Computed values

With r2SCAN, we obtain for Ba3LaO4 (#12) (-4.5% equibiaxial strain in (001)) (remark: without LO-TO splitting) an ω_max(Γ) of 397 1/cm.